Relaxed structures from a DFT study of interstitial Ta in MgZn7Se8 (F-43m)

They can include metastable forms and reference structures, such as a clean host or a free molecule. Learned potentials proposed many of the starting structures, and made any amorphous part.

A periodic cell (Mg8Se64TaZn56, charge +3, net moment 2 μB), relaxed in r2SCAN:
129
Lattice="-11.4043 0 11.4043 0 11.4043 11.4043 -11.4043 11.4043 0" pbc="T T T"
Mg -0.012 0.007 0.013
Zn -2.823 2.824 0.027
Mg -5.677 5.68 0.015
Zn -8.612 8.606 0.07
Zn -2.824 0.025 2.824
Zn -0.027 2.823 2.823
Zn -5.688 2.856 2.862
Zn -8.534 5.694 2.882
Zn -2.859 5.691 2.858
Zn -5.695 8.538 2.88
Zn -11.391 8.567 2.855
Zn -8.566 11.395 2.856
Se -4.28 4.28 4.28
Se -7.124 7.124 4.284
Se -9.966 9.968 4.281
Se -12.83 12.828 4.282
Zn -14.188 8.62 5.635
Zn -8.627 14.196 5.631
Zn -8.534 2.878 5.694
Zn -2.863 2.856 5.687
Mg -11.386 5.701 5.71
Zn -5.705 5.705 5.704
Mg -0.016 5.681 5.677
Zn -8.545 8.545 5.708
Zn -2.882 8.539 5.694
Zn -11.392 11.4 5.681
Mg -5.708 11.387 5.709
Se -7.125 4.28 7.124
Se -4.285 7.125 7.124
Se -12.814 9.973 7.133
Se -9.971 12.822 7.135
Se -9.935 7.157 7.157
Se -7.159 9.934 7.159
Se -15.662 12.857 7.154
Se -12.869 15.655 7.154
Zn -5.696 2.878 8.534
Zn -8.542 5.711 8.541
Zn -2.883 5.695 8.535
Zn -11.368 8.55 8.543
Zn -5.709 8.544 8.544
Zn -8.543 11.378 8.545
Zn -14.204 11.46 8.509
Zn -11.451 14.219 8.513
Zn -8.605 0.04 8.6
Zn -11.388 2.848 8.569
Zn -14.196 5.646 8.616
Zn -0.064 8.606 8.606
Zn -2.856 11.397 8.565
Zn -5.63 14.201 8.624
Zn -8.713 16.905 8.706
Zn -16.843 8.676 8.757
Se -7.157 7.157 9.936
Se -9.94 9.946 9.942
Se -15.653 15.648 9.943
Se -9.966 4.28 9.967
Se -12.816 7.137 9.973
Se -4.282 9.968 9.967
Se -18.523 12.828 9.956
Se -7.133 12.825 9.971
Se -12.859 12.868 9.956
Se -12.843 18.518 9.963
Se -15.571 10.09 10.081
Se -10.07 15.593 10.062
Zn -8.569 2.85 11.389
Zn -11.394 5.684 11.397
Mg -5.709 5.702 11.388
Zn -8.543 8.549 11.37
Zn -2.857 8.568 11.393
Mg -11.394 11.399 11.392
Zn -5.682 11.399 11.395
Zn -8.518 14.226 11.442
Zn -14.263 14.27 11.391
Zn -11.446 17.144 11.443
Zn -14.211 8.519 11.451
Zn -17.145 11.452 11.45
Se -12.829 4.281 12.83
Se -9.973 7.139 12.821
Se -18.519 9.963 12.84
Se -7.132 9.971 12.822
Se -15.673 12.838 12.828
Se -4.281 12.828 12.831
Se -12.829 15.672 12.825
Se -9.964 18.514 12.843
Se -15.653 7.16 12.864
Se -12.874 9.973 12.858
Se -21.339 12.858 12.86
Se -9.958 12.874 12.852
Se -18.569 15.651 12.858
Se -7.156 15.653 12.866
Se -15.654 18.56 12.854
Se -12.861 21.335 12.861
Zn -8.621 5.647 14.205
Zn -11.47 8.523 14.196
Zn -5.639 8.616 14.203
Zn -8.512 11.468 14.197
Zn -17.139 14.221 14.214
Zn -14.207 17.145 14.208
Zn -14.274 11.408 14.268
Zn -11.393 14.275 14.26
Se -15.651 9.948 15.649
Se -10.098 10.101 15.553
Se -21.373 15.635 15.633
Se -15.593 15.602 15.586
Se -15.631 21.366 15.635
Se -12.866 7.161 15.652
Se -12.836 12.842 15.665
Se -18.559 12.857 15.651
Se -7.153 12.856 15.662
Se -9.942 15.647 15.651
Se -18.544 18.545 15.746
Se -12.847 18.558 15.65
Zn -8.784 8.706 16.846
Zn -16.92 16.939 16.953
Zn -11.461 11.46 17.14
Zn -14.221 14.226 17.132
Mg -17.088 22.798 17.09
Se -12.841 9.966 18.518
Se -9.959 12.829 18.519
Se -18.527 15.726 18.523
Ta -18.535 18.54 18.53
Se -15.709 18.542 18.532
Se -15.65 12.859 18.559
Se -12.854 15.645 18.565
Se -21.28 18.594 18.55
Se -18.58 21.209 18.562
Se -12.86 12.857 21.34
Se -18.563 18.584 21.279
Se -15.63 15.639 21.371
Se -21.349 21.342 21.351

A periodic cell (Mg8Se64TaZn56, charge +1, net moment 2 μB), relaxed in r2SCAN:
129
Lattice="-11.4043 0 11.4043 0 11.4043 11.4043 -11.4043 11.4043 0" pbc="T T T"
Zn -5.693 2.865 2.845
Zn -8.541 5.714 2.844
Se -4.263 4.291 4.261
Se -7.113 7.141 4.261
Se -9.962 9.989 4.256
Se -12.823 12.845 4.257
Mg -5.699 0.005 5.698
Zn -8.541 2.865 5.69
Zn -2.843 2.87 5.688
Mg -11.396 5.702 5.7
Zn -5.691 5.716 5.687
Zn -14.196 8.61 5.665
Zn -8.537 8.567 5.686
Zn -11.431 11.381 5.658
Zn -8.735 14.061 5.935
Se -7.117 4.287 7.118
Se -4.269 7.138 7.119
Se -9.929 7.168 7.144
Se -12.814 9.992 7.126
Se -15.641 12.877 7.145
Se -7.145 9.954 7.151
Se -12.861 15.666 7.155
Se -10.097 12.719 7.255
Zn -5.69 2.868 8.537
Zn -8.537 5.718 8.539
Zn -11.381 8.561 8.533
Zn -5.686 8.556 8.548
Zn -14.247 11.429 8.533
Zn -8.557 0.013 8.551
Zn -11.393 2.848 8.551
Zn -14.22 5.692 8.574
Zn -2.856 5.723 8.55
Zn -17.115 8.589 8.573
Zn -0.018 8.574 8.572
Zn -8.509 11.377 8.593
Zn -2.838 11.393 8.57
Zn -11.438 14.309 8.598
Se -7.137 7.15 9.948
Se -9.941 9.952 9.941
Se -12.849 12.863 9.941
Se -15.656 15.666 9.948
Se -9.961 4.282 9.971
Se -12.813 7.144 9.966
Se -15.66 9.992 9.964
Se -4.272 9.974 9.986
Se -18.525 12.845 9.972
Se -7.107 12.848 9.974
Se -9.962 15.707 9.979
Se -12.836 18.537 9.988
Zn -14.2 14.302 11.35
Zn -14.248 2.849 11.4
Zn -8.575 2.83 11.395
Mg -17.094 5.71 11.406
Zn -11.419 5.691 11.371
Zn -19.958 8.562 11.402
Zn -14.243 8.567 11.392
Zn -8.504 8.604 11.353
Zn -2.855 8.554 11.408
Zn -17.117 11.389 11.368
Mg -11.387 11.416 11.407
Zn -5.688 11.412 11.408
Mg -0.019 11.384 11.393
Zn -8.542 14.271 11.4
Mg -17.13 17.079 11.439
Zn -11.404 17.125 11.414
Se -10.033 7.243 12.715
Se -15.552 12.766 12.707
Se -12.836 4.29 12.809
Se -15.632 7.175 12.847
Se -18.516 9.972 12.807
Se -7.114 9.978 12.843
Se -4.27 12.836 12.828
Se -21.363 12.852 12.843
Se -12.833 15.694 12.845
Se -9.971 18.54 12.83
Se -12.85 9.953 12.852
Se -9.933 12.875 12.862
Se -7.151 15.657 12.858
Se -15.664 18.55 12.866
Se -12.871 21.342 12.867
Se -18.593 15.61 12.959
Zn -8.695 5.892 14.1
Zn -16.907 14.106 14.082
Zn -11.415 2.85 14.202
Zn -14.246 5.724 14.241
Zn -17.087 8.563 14.24
Zn -19.958 11.398 14.196
Zn -2.855 11.411 14.245
Zn -11.4 19.956 14.247
Zn -11.421 8.584 14.271
Zn -14.222 11.385 14.271
Zn -8.543 11.422 14.255
Zn -11.39 14.268 14.254
Zn -14.275 17.118 14.252
Zn -17.097 19.944 14.25
Se -18.417 12.819 15.478
Se -21.393 15.782 15.503
Se -12.86 7.173 15.643
Se -15.634 9.946 15.641
Se -7.148 12.871 15.644
Se -9.936 15.658 15.642
Se -12.862 18.553 15.64
Se -15.655 21.348 15.639
Se -9.969 9.986 15.68
Se -12.823 12.839 15.68
Se -15.746 15.65 15.711
Se -18.556 18.471 15.715
Ta -18.708 15.496 15.866
Mg -11.404 5.728 17.106
Zn -14.248 8.563 17.102
Zn -8.581 8.571 17.136
Mg -17.081 11.407 17.098
Zn -11.397 11.415 17.112
Zn -14.242 14.229 17.135
Zn -16.938 17.282 17.256
Se -12.827 9.986 18.532
Se -9.967 12.841 18.525
Se -15.638 12.851 18.576
Se -12.856 15.646 18.562
Se -18.382 15.847 18.595
Se -21.366 18.582 18.579
Se -15.559 18.648 18.592
Se -18.565 21.357 18.563
Zn -17.057 14.263 19.965
Zn -19.956 17.17 19.975
Se -12.856 12.865 21.346
Se -21.346 21.357 21.348
Se -15.624 15.659 21.362
Se -18.547 18.59 21.367

A periodic cell (Mg8Se64TaZn56, charge +5), relaxed in r2SCAN:
129
Lattice="-11.4043 0 11.4043 0 11.4043 11.4043 -11.4043 11.4043 0" pbc="T T T"
Zn -2.85 2.852 0.034
Mg -5.697 5.696 0.001
Mg -11.404 11.403 0.002
Zn -8.479 5.715 2.838
Zn -5.71 8.48 2.837
Zn -11.397 8.627 2.839
Zn -8.628 11.398 2.837
Zn -2.851 0.037 2.851
Zn -5.669 2.853 2.853
Zn -0.034 2.852 2.85
Zn -2.851 5.67 2.852
Se -4.277 4.276 4.277
Se -7.13 7.132 4.296
Se -9.977 9.977 4.295
Se -12.83 12.831 4.277
Zn -8.477 2.839 5.712
Zn -2.853 2.853 5.668
Mg -11.367 5.735 5.735
Zn -5.691 5.695 5.69
Zn -2.835 8.48 5.711
Zn -14.264 8.63 5.712
Zn -8.555 8.559 5.714
Mg -17.102 11.402 5.699
Zn -11.416 11.42 5.693
Mg -5.73 11.37 5.733
Zn -8.626 14.268 5.708
Mg -11.404 17.1 5.698
Se -7.131 4.298 7.13
Se -4.296 7.133 7.13
Se -12.812 9.98 7.133
Se -9.977 12.815 7.131
Se -15.642 12.87 7.141
Se -12.872 15.641 7.141
Se -9.934 7.177 7.174
Se -7.173 9.937 7.173
Zn -5.712 2.84 8.476
Zn -2.838 5.715 8.478
Zn -14.269 11.402 8.482
Zn -11.399 14.272 8.482
Zn -11.393 2.839 8.628
Zn -14.263 5.715 8.626
Zn -8.554 5.719 8.553
Zn -11.393 8.559 8.553
Zn -5.715 8.559 8.554
Zn -8.554 11.398 8.553
Zn -2.835 11.397 8.63
Zn -5.708 14.268 8.626
Se -7.174 7.177 9.933
Se -9.934 9.937 9.934
Se -12.816 12.815 9.894
Se -15.702 15.701 9.884
Se -9.976 4.297 9.976
Se -12.81 7.133 9.978
Se -15.643 9.96 9.961
Se -4.294 9.977 9.977
Se -7.131 12.814 9.978
Se -18.549 12.867 9.958
Se -9.96 15.643 9.961
Se -12.868 18.549 9.959
Zn -14.261 14.262 11.029
Zn -17.438 11.073 11.072
Zn -11.072 17.439 11.072
Zn -8.627 2.84 11.392
Zn -11.417 5.695 11.416
Mg -5.734 5.737 11.366
Zn -14.269 8.483 11.396
Zn -8.554 8.559 11.393
Zn -2.837 8.628 11.396
Mg -11.372 11.375 11.374
Zn -5.693 11.42 11.415
Zn -8.482 14.272 11.399
Se -12.829 4.277 12.83
Se -9.978 7.133 12.81
Se -12.811 9.888 12.812
Se -7.133 9.98 12.812
Se -9.892 12.815 12.816
Se -4.277 12.831 12.831
Se -18.623 15.702 12.804
Se -15.701 18.621 12.809
Se -15.639 7.141 12.869
Se -18.548 9.959 12.868
Se -21.368 12.871 12.868
Se -15.644 12.862 12.867
Se -12.864 15.645 12.866
Se -7.141 15.641 12.872
Se -9.959 18.548 12.868
Se -12.871 21.368 12.871
Zn -8.626 5.716 14.263
Zn -11.397 8.483 14.27
Zn -5.712 8.63 14.264
Zn -14.256 11.025 14.254
Zn -8.482 11.402 14.27
Zn -17.492 14.261 14.254
Ta -14.256 14.254 14.256
Zn -11.03 14.262 14.26
Zn -14.264 17.486 14.263
Se -12.868 7.14 15.64
Se -9.961 9.96 15.643
Se -12.867 12.863 15.644
Se -7.14 12.869 15.644
Se -21.365 15.64 15.635
Se -15.648 15.642 15.65
Se -18.549 18.549 15.64
Se -15.638 21.366 15.639
Se -15.696 9.885 15.698
Se -18.619 12.809 15.698
Se -9.884 15.699 15.702
Se -12.81 18.619 15.702
Zn -19.957 19.957 17.114
Zn -11.071 11.073 17.439
Zn -17.436 17.439 17.436
Zn -14.255 14.261 17.491
Se -12.866 9.958 18.55
Se -9.958 12.867 18.55
Se -18.546 15.641 18.548
Se -15.64 18.549 18.549
Se -15.695 12.809 18.622
Se -12.805 15.7 18.624
Se -21.349 18.561 18.561
Se -18.563 21.348 18.564
Zn -19.954 17.117 19.955
Zn -22.796 19.957 19.955
Zn -17.114 19.957 19.957
Zn -19.956 22.798 19.956
Se -21.348 21.348 21.35
Se -12.866 12.871 21.371
Se -15.635 15.639 21.366
Se -18.561 18.561 21.351
Zn -19.955 19.957 22.797

A periodic cell (Mg8Se64TaZn56, charge +2, net moment 3 μB), relaxed in r2SCAN:
129
Lattice="-11.4043 0 11.4043 0 11.4043 11.4043 -11.4043 11.4043 0" pbc="T T T"
Mg -0.01 0.005 0.011
Zn -2.832 2.831 0.017
Mg -5.684 5.68 0.011
Zn -8.587 8.585 0.028
Zn -2.833 0.016 2.833
Zn -0.017 2.831 2.832
Zn -5.691 2.851 2.855
Zn -8.547 5.698 2.864
Zn -2.853 5.689 2.854
Zn -5.699 8.546 2.863
Zn -11.402 8.562 2.855
Zn -8.566 11.399 2.853
Se -4.276 4.273 4.277
Se -7.127 7.125 4.278
Se -9.975 9.971 4.277
Se -12.829 12.825 4.276
Mg -5.684 0.005 5.685
Zn -8.547 2.861 5.7
Zn -2.854 2.851 5.691
Mg -11.395 5.697 5.705
Zn -5.703 5.701 5.703
Mg -0.01 5.679 5.685
Zn -8.551 8.549 5.706
Zn -2.862 8.545 5.699
Zn -14.23 8.59 5.663
Zn -11.403 11.398 5.688
Mg -5.702 11.391 5.704
Zn -8.593 14.228 5.663
Se -7.128 4.273 7.129
Se -4.277 7.125 7.128
Se -12.827 9.97 7.128
Se -9.974 12.822 7.126
Se -9.944 7.156 7.16
Se -7.16 9.94 7.16
Se -15.651 12.861 7.158
Se -12.866 15.647 7.158
Zn -5.7 2.861 8.547
Zn -2.864 5.698 8.547
Zn -14.216 11.444 8.52
Zn -8.55 11.389 8.55
Zn -11.445 14.214 8.519
Zn -8.587 0.025 8.587
Zn -11.401 2.85 8.567
Zn -14.233 5.662 8.592
Zn -8.551 5.705 8.551
Zn -11.391 8.548 8.55
Zn -5.706 8.549 8.551
Zn -0.028 8.585 8.587
Zn -2.852 11.398 8.567
Zn -5.663 14.229 8.593
Zn -16.923 8.704 8.709
Zn -8.708 16.918 8.708
Se -7.159 7.156 9.945
Se -9.944 9.94 9.944
Se -15.647 15.644 9.944
Se -9.975 4.272 9.976
Se -12.827 7.121 9.975
Se -4.276 9.971 9.976
Se -18.532 12.829 9.974
Se -7.125 12.822 9.975
Se -12.862 12.859 9.957
Se -12.833 18.528 9.973
Se -15.586 10.061 10.069
Se -10.064 15.582 10.066
Zn -8.567 2.85 11.401
Zn -11.401 5.684 11.401
Mg -5.703 5.698 11.396
Zn -14.215 8.516 11.446
Zn -8.55 8.547 11.39
Zn -2.854 8.563 11.401
Zn -17.138 11.44 11.442
Mg -11.398 11.395 11.399
Zn -5.687 11.398 11.403
Zn -8.518 14.214 11.445
Zn -14.26 14.261 11.397
Zn -11.44 17.137 11.441
Se -12.829 4.271 12.83
Se -9.975 7.121 12.827
Se -18.531 9.969 12.834
Se -7.127 9.97 12.828
Se -15.673 12.827 12.83
Se -4.275 12.825 12.829
Se -12.83 15.671 12.83
Se -9.972 18.528 12.834
Se -15.65 7.153 12.866
Se -12.863 9.953 12.864
Se -21.348 12.857 12.861
Se -9.956 12.86 12.863
Se -18.568 15.645 12.86
Se -7.157 15.647 12.866
Se -15.651 18.562 12.859
Se -12.861 21.343 12.862
Zn -8.592 5.662 14.232
Zn -11.446 8.516 14.216
Zn -5.663 8.59 14.23
Zn -8.52 11.444 14.216
Zn -17.139 14.216 14.219
Zn -14.218 17.137 14.219
Zn -14.262 11.398 14.262
Zn -11.398 14.262 14.26
Se -15.646 9.941 15.647
Se -10.068 10.061 15.587
Se -21.365 15.634 15.638
Se -15.596 15.589 15.597
Se -9.943 15.644 15.648
Se -15.638 21.361 15.638
Se -12.864 7.153 15.651
Se -12.829 12.827 15.673
Se -18.566 12.855 15.651
Se -7.157 12.861 15.652
Se -18.526 18.524 15.705
Se -12.859 18.561 15.652
Zn -8.708 8.704 16.923
Zn -16.948 16.942 16.947
Zn -11.442 11.44 17.138
Zn -14.218 14.216 17.139
Se -12.833 9.969 18.531
Se -9.973 12.829 18.532
Se -18.529 15.699 18.529
Ta -18.534 18.531 18.535
Se -15.704 18.525 18.527
Se -15.65 12.855 18.568
Se -12.86 15.645 18.569
Se -21.313 18.561 18.57
Se -18.567 21.309 18.569
Se -12.861 12.857 21.35
Se -18.568 18.562 21.314
Se -15.637 15.634 21.366
Se -21.353 21.35 21.354

A periodic cell (Mg8Se64TaZn56, charge +4, net moment 1 μB), relaxed in r2SCAN with forces of up to 0.16 eV/Å left:
129
Lattice="-11.4043 0 11.4043 0 11.4043 11.4043 -11.4043 11.4043 0" pbc="T T T"
Mg -5.7 5.698 0.016
Mg -11.401 11.399 0.036
Zn -2.862 0.062 2.828
Zn -5.706 2.872 2.847
Zn -0.061 2.863 2.828
Zn -8.532 5.7 2.845
Zn -2.871 5.707 2.846
Zn -11.344 8.542 2.83
Zn -5.699 8.532 2.845
Zn -8.541 11.344 2.83
Se -4.274 4.274 4.263
Se -7.128 7.128 4.262
Se -9.976 9.976 4.266
Se -12.831 12.83 4.264
Mg -5.71 0.049 5.715
Zn -2.858 2.86 5.682
Mg -11.349 5.687 5.716
Zn -5.703 5.702 5.665
Mg -0.051 5.709 5.715
Zn -8.545 8.547 5.681
Zn -14.231 8.577 5.71
Mg -5.689 11.347 5.715
Zn -11.403 11.408 5.679
Zn -8.57 14.237 5.714
Se -7.128 4.277 7.101
Se -4.281 7.124 7.104
Se -12.824 9.985 7.111
Se -9.981 12.827 7.111
Se -9.937 7.173 7.156
Se -7.173 9.936 7.158
Se -15.636 12.872 7.156
Se -12.872 15.635 7.158
Zn -5.701 2.871 8.491
Zn -8.536 5.706 8.493
Zn -2.871 5.7 8.494
Zn -5.707 8.536 8.496
Zn -11.4 8.56 8.531
Zn -14.25 11.412 8.533
Zn -8.555 11.405 8.533
Zn -11.407 14.254 8.536
Zn -8.573 0.015 8.566
Zn -11.391 2.83 8.567
Zn -14.252 5.692 8.595
Zn -17.116 8.557 8.598
Zn -0.017 8.572 8.566
Zn -2.831 11.389 8.567
Zn -5.688 14.255 8.596
Zn -8.553 17.119 8.599
Se -7.175 7.172 9.923
Se -9.958 9.959 9.918
Se -12.849 12.85 9.923
Se -15.635 15.632 9.921
Se -9.985 4.316 9.958
Se -12.835 7.146 9.956
Se -15.662 9.974 9.958
Se -4.318 9.982 9.959
Se -18.492 12.823 9.959
Se -7.144 12.837 9.956
Se -9.972 15.664 9.958
Se -12.826 18.49 9.96
Zn -8.82 2.585 11.107
Zn -2.585 8.82 11.107
Mg -5.703 5.699 11.251
Zn -8.574 8.574 11.336
Zn -14.236 14.236 11.338
Zn -11.471 5.699 11.377
Zn -14.265 8.546 11.406
Zn -17.111 11.34 11.38
Mg -11.405 11.402 11.394
Zn -5.698 11.472 11.378
Zn -8.546 14.265 11.407
Zn -11.338 17.112 11.38
Se -12.846 4.283 12.815
Se -10.04 7.18 12.76
Se -12.864 9.947 12.845
Se -18.525 9.96 12.817
Se -7.183 10.038 12.759
Se -15.631 12.769 12.763
Se -4.282 12.845 12.815
Se -9.95 12.861 12.843
Se -12.772 15.628 12.763
Se -9.961 18.525 12.816
Se -15.646 7.161 12.856
Se -21.334 12.876 12.895
Se -7.162 15.644 12.857
Se -12.877 21.333 12.895
Se -18.514 15.694 13.029
Se -15.696 18.512 13.028
Zn -8.895 5.759 14.259
Zn -11.464 8.562 14.26
Zn -5.761 8.894 14.259
Zn -14.25 11.349 14.26
Zn -8.563 11.465 14.258
Zn -17.052 13.917 14.262
Zn -11.349 14.25 14.259
Zn -13.918 17.051 14.263
Ta -17.106 17.106 14.49
Se -12.871 7.156 15.642
Se -15.648 9.933 15.64
Se -10.005 10.002 15.648
Se -12.808 12.805 15.65
Se -7.157 12.868 15.642
Se -15.565 15.561 15.641
Se -9.935 15.648 15.639
Se -18.655 18.651 15.639
Se -18.588 12.812 15.681
Se -21.395 15.62 15.677
Se -12.813 18.587 15.681
Se -15.622 21.394 15.676
Zn -14.256 8.551 17.096
Zn -11.407 11.404 17.121
Zn -8.554 14.253 17.093
Zn -8.851 8.849 17.395
Zn -13.969 13.967 17.389
Zn -17.113 17.119 17.371
Se -12.833 9.972 18.53
Se -9.977 12.829 18.53
Se -15.669 12.829 18.594
Se -18.556 15.653 18.553
Se -12.832 15.668 18.595
Se -21.382 18.541 18.595
Se -15.649 18.561 18.552
Se -18.543 21.379 18.596
Se -12.848 12.845 21.36
Se -15.644 15.647 21.353
Se -18.561 18.563 21.355
Se -21.361 21.358 21.356
Zn -14.247 14.25 22.796
Zn -19.961 19.963 22.796

A periodic cell (Mg8Se64TaZn56, charge -1), relaxed in r2SCAN:
129
Lattice="-11.4043 0 11.4043 0 11.4043 11.4043 -11.4043 11.4043 0" pbc="T T T"
Mg -0.018 0.017 0.018
Zn -2.876 2.879 0.031
Mg -5.718 5.715 0.036
Zn -8.677 8.679 0.374
Zn -2.874 0.035 2.873
Zn -0.032 2.879 2.876
Zn -11.448 8.583 2.888
Zn -8.582 11.448 2.887
Se -4.281 4.283 4.279
Se -7.136 7.129 4.269
Se -9.999 9.998 4.294
Se -12.847 12.848 4.3
Zn -14.168 8.583 5.63
Zn -8.58 14.173 5.632
Mg -5.714 0.034 5.711
Zn -2.87 2.871 5.738
Zn -5.704 5.704 5.704
Mg -0.033 5.716 5.718
Zn -8.56 8.559 5.692
Zn -11.42 11.423 5.73
Se -7.133 4.267 7.131
Se -4.268 7.13 7.134
Se -12.833 9.978 7.131
Se -9.976 12.835 7.132
Se -9.942 7.152 7.153
Se -7.155 9.938 7.156
Se -15.64 12.859 7.178
Se -12.858 15.637 7.18
Zn -11.405 8.546 8.544
Zn -8.544 11.406 8.546
Zn -11.444 2.883 8.581
Zn -14.174 5.635 8.576
Zn -8.557 5.697 8.557
Zn -5.692 8.559 8.56
Zn -14.315 11.346 8.613
Zn -2.881 11.442 8.579
Zn -5.629 14.173 8.579
Zn -17.103 14.251 8.56
Zn -11.348 14.312 8.618
Zn -14.248 17.103 8.562
Zn -8.674 0.363 8.67
Zn -0.355 8.675 8.667
Se -15.771 9.83 9.826
Se -9.84 15.764 9.834
Se -7.151 7.151 9.943
Se -9.932 9.932 9.935
Se -12.837 12.83 9.9
Se -15.629 15.628 9.945
Se -9.997 4.29 9.997
Se -12.835 7.128 9.975
Se -4.29 9.997 9.998
Se -7.129 12.836 9.976
Se -18.507 12.917 10.09
Se -12.913 18.508 10.086
Zn -14.317 8.618 11.34
Zn -17.049 11.29 11.287
Zn -8.621 14.316 11.341
Zn -11.292 17.051 11.292
Zn -8.581 2.882 11.442
Zn -11.418 5.731 11.418
Zn -8.541 8.544 11.406
Zn -2.878 8.576 11.437
Mg -11.399 11.394 11.397
Zn -5.728 11.422 11.417
Zn -14.211 14.21 11.369
Mg -17.092 17.088 11.39
Se -15.641 12.739 12.74
Se -12.743 15.638 12.74
Se -12.847 4.301 12.847
Se -9.976 7.128 12.835
Se -12.838 9.896 12.832
Se -7.129 9.98 12.831
Se -9.902 12.835 12.83
Se -4.299 12.848 12.847
Se -18.536 15.609 12.847
Se -15.61 18.534 12.841
Se -15.64 7.18 12.856
Se -18.507 10.095 12.924
Se -21.386 12.885 12.885
Se -7.183 15.636 12.858
Se -10.097 18.509 12.924
Se -12.885 21.383 12.883
Zn -17.066 14.148 14.148
Zn -14.149 17.066 14.146
Zn -8.578 5.635 14.174
Zn -17.104 8.561 14.249
Zn -5.626 8.588 14.163
Zn -14.212 11.368 14.209
Zn -11.372 14.211 14.208
Zn -8.566 17.102 14.246
Zn -14.269 5.747 14.269
Zn -11.345 8.622 14.313
Zn -8.62 11.35 14.309
Zn -5.741 14.274 14.272
Se -18.264 18.278 15.393
Se -15.474 15.472 15.476
Se -12.857 7.179 15.64
Se -15.63 9.943 15.631
Se -12.742 12.739 15.636
Se -18.533 12.845 15.616
Se -7.18 12.859 15.637
Se -9.948 15.628 15.628
Se -12.846 18.531 15.614
Se -21.35 15.668 15.669
Se -15.664 21.353 15.665
Se -9.83 9.834 15.761
Zn -16.854 16.862 16.859
Zn -11.287 11.289 17.039
Zn -14.247 8.562 17.103
Mg -17.093 11.384 17.095
Zn -14.148 14.147 17.064
Zn -8.563 14.249 17.1
Mg -11.39 17.088 17.095
Zn -19.226 19.246 17.286
Se -18.273 15.399 18.275
Se -15.4 18.283 18.275
Se -12.917 10.092 18.504
Se -15.611 12.843 18.535
Se -10.095 12.918 18.504
Se -12.848 15.609 18.536
Se -21.804 18.725 18.709
Se -18.724 21.813 18.707
Zn -19.259 17.265 19.278
Zn -17.25 19.292 19.296
Ta -19.68 19.681 19.691
Se -12.885 12.884 21.387
Se -15.668 15.67 21.351
Se -21.347 21.349 21.351
Se -18.732 18.714 21.826

A periodic cell (Mg8Se64TaZn56, net moment 1 μB), relaxed in r2SCAN:
129
Lattice="-11.4043 0 11.4043 0 11.4043 11.4043 -11.4043 11.4043 0" pbc="T T T"
Zn -2.848 2.851 0.061
Mg -5.647 5.605 0.1
Mg -11.428 11.422 0.05
Zn -8.598 8.68 0.294
Zn -5.727 2.829 2.917
Zn -8.543 5.701 2.874
Zn -2.868 5.726 2.886
Zn -11.424 8.571 2.892
Zn -5.692 8.559 2.875
Zn -14.264 11.426 2.894
Zn -8.576 11.455 2.906
Zn -11.429 14.268 2.897
Se -4.281 4.27 4.306
Se -7.121 7.129 4.29
Se -9.975 9.98 4.3
Se -12.836 12.832 4.323
Zn -8.564 2.862 5.72
Mg -11.386 5.687 5.714
Zn -5.699 5.704 5.727
Mg -0.079 5.678 5.687
Zn -14.205 8.542 5.7
Zn -8.546 8.548 5.721
Zn -11.402 11.397 5.73
Mg -5.682 11.385 5.712
Zn -14.279 14.248 5.748
Zn -8.54 14.173 5.677
Se -7.133 4.28 7.148
Se -4.27 7.135 7.146
Se -12.816 9.96 7.145
Se -9.958 12.807 7.144
Se -9.937 7.15 7.174
Se -7.144 9.934 7.173
Se -15.677 12.839 7.179
Se -12.87 15.628 7.196
Zn -8.606 0.331 8.624
Zn -11.442 2.895 8.596
Zn -5.696 2.87 8.565
Zn -14.222 5.68 8.583
Zn -8.55 5.702 8.582
Zn -2.855 5.709 8.564
Zn -11.388 8.54 8.574
Zn -5.693 8.549 8.58
Zn -0.324 8.673 8.608
Zn -14.255 11.392 8.561
Zn -8.535 11.381 8.574
Zn -2.897 11.453 8.604
Zn -5.63 14.151 8.603
Zn -11.347 14.276 8.574
Se -15.695 9.919 9.91
Se -12.826 12.848 9.918
Se -9.85 15.737 9.869
Se -9.992 4.293 10.014
Se -12.824 7.116 9.998
Se -7.148 7.151 9.969
Se -9.926 9.923 9.966
Se -4.287 9.989 10.015
Se -7.111 12.801 10.005
Se -15.629 15.643 9.956
Se -12.878 18.527 10.049
Se -18.509 12.926 10.082
Zn -11.305 17.096 11.324
Zn -8.536 8.535 11.439
Zn -14.274 8.554 11.394
Zn -2.872 8.573 11.44
Zn -17.071 11.367 11.355
Mg -11.398 11.389 11.412
Zn -14.205 14.24 11.374
Zn -8.558 14.272 11.37
Mg -17.093 17.093 11.418
Zn -8.577 2.901 11.464
Zn -11.403 5.721 11.456
Zn -5.719 11.387 11.467
Se -12.854 9.913 12.847
Se -15.633 12.79 12.775
Se -9.918 12.863 12.828
Se -12.747 15.676 12.756
Se -12.839 4.288 12.875
Se -9.977 7.132 12.874
Se -15.647 7.163 12.883
Se -7.138 9.971 12.875
Se -18.497 10.089 12.931
Se -4.289 12.831 12.876
Se -21.373 12.882 12.897
Se -18.547 15.634 12.883
Se -7.176 15.611 12.903
Se -10.016 18.529 12.887
Se -15.618 18.551 12.863
Se -12.876 21.362 12.899
Zn -8.592 5.652 14.244
Zn -5.635 8.593 14.225
Zn -14.216 11.389 14.231
Zn -17.065 14.196 14.196
Zn -11.369 14.243 14.218
Zn -14.16 17.096 14.181
Zn -11.354 8.641 14.336
Zn -8.651 11.37 14.313
Se -18.283 18.295 15.498
Se -12.882 7.183 15.642
Se -15.63 9.954 15.64
Se -18.52 12.848 15.636
Se -12.761 12.789 15.641
Se -15.491 15.531 15.554
Se -9.944 15.643 15.644
Se -7.195 12.841 15.68
Se -21.344 15.638 15.704
Se -12.845 18.544 15.651
Se -15.641 21.343 15.695
Se -9.872 9.897 15.756
Zn -11.323 11.329 17.027
Zn -16.866 16.868 16.983
Zn -14.255 8.569 17.118
Zn -14.146 14.174 17.094
Mg -17.145 22.785 17.124
Zn -18.82 18.786 17.71
Se -18.337 15.449 18.407
Se -21.81 18.928 18.397
Se -12.936 10.118 18.516
Se -15.611 12.852 18.546
Se -10.076 12.911 18.524
Se -15.602 18.444 18.472
Se -12.865 15.646 18.568
Se -18.707 21.602 18.737
Zn -19.683 17.021 19.641
Ta -19.87 19.564 19.803
Zn -17.107 19.833 19.828
Se -12.869 12.874 21.396
Se -15.634 15.625 21.366
Se -21.337 21.359 21.355
Se -18.459 18.764 21.776
